silicon carbide(11-20) (R-3m), 10.8-Å-thick slab / rev-vdW-DF2 (remark: doubtful: it includes the strain energy of another functional's geometry) / specific surface energy: 2.7 J/m^2; vs lab value: SiC (hexagonal, P63mc): mean surface energy = 3 J/m²
Ge5Si3 (P3m1), Ga(Ge) (site 4 of 5), 1 out of 45 / PBEsol (remark: doubtful: it includes the strain energy of another functional's geometry) / energy of substitution: 0.2 eV
CMo3N3Nb (P3m1), neutral Vac(N) (site 1 of 3), 32 atoms/cell / LDA / near-Fermi-level density of states (DOS, window half-width ≈ 0.4 eV): 0.439 states/eV per atom
MgO2Zn (P3m1), neutral Vac(Zn), 36-atom supercell at +2% (0001) epitaxial strain / r²SCAN+D3(BJ) / total spin magnetic moment of the cell: 2 μ_B / highest spin moment of any atom: 0.280 μ_B